underdense amorphous InGaZnO4 of density 5.53 g/cm³, O atom (bonded to 1 In and 2 Ga; 3.21 Å from the defect) at interstitial H (charge -1; as H on metal; nearest metals In at 1.7 Å, Ga at 2.9 Å, In at 2.9 Å, Ga at 3.4 Å and Ga at 3.5 Å) | HSE06 on r2SCAN geometries (remark: such values missed their lab check; a learned potential made the glass; usually not the lowest form at this charge; includes a lasting rearrangement of the glass) | C_Q (e²qQ/h) of ¹⁷O: 4.06 MHz